Simulation summary

| Crystal | Method | Remark | Optical relative permittivity ε_opt | Static dielectric constant |
|---|---|---|---|---|
| glassy Hf₀.₅₁Al₀.₄₉O₁.₇₅ | r²SCAN+rVV10 | a learned potential made the glass | 3.76 | 14.9 |